formula  case  functional  remark  energy of the final state with respect to the neutral passivated site alone and a free H2O molecule [eV]
dangling bond of N3≡Ga• type near the Al0.25Ga0.75N(0001)/Al2O3 interface  0.9 Å into the Al0.25Ga0.75N from interface 1, the Ga face, (0001), of Al0.25Ga0.75N against Al2O3, total charge 0, reaction: among the atoms of Ga-F + H2O, a step that breaks Ga-F, O-Al, Al-F and O-H and forms O-H, Al-O and Al-F  HSE06  one path at one site in one model; not checked against measurements  0.47